First-principles data

## bare AlN (10-10) substrate, surface Al atom (bonded to 3 N, and to As of the adsorbate; 0.1 Å below the adsorbate-free surface's top heavy atom) beside intact adsorbed AsH3, surface coverage 1.08 nm⁻²
r2SCAN ΔSCF on r2SCAN+rVV10 geometries results
remark: its lab check passed, but had no case like this; its calibration, in a metal, may not carry over; at best metastable, as a reacted form is lower
core-level Al 2p3/2 binding energy (from the vacuum level of the adsorbate-free surface, calibrated to one measured line): 77.97 eV

## bare (0001) surface of α-Al2O3, surface Al atom (bonded to 3 O, and to N of the adsorbate; 0.3 Å above the adsorbate-free surface's top heavy atom; one of 2 alike) beside intact adsorbed Ta(NtBu)(NEt2)3, surface coverage 0.73 nm⁻²
HSE06 ΔSCF on r2SCAN+rVV10 geometries results
remark: its lab check passed, but had no case like this; partly dissociated, with a bond stretched by over 18%; its calibration, in a metal, may not carry over
core-level Al 2p3/2 binding energy (from the vacuum level of the adsorbate-free surface, calibrated to one measured line): 77.59 eV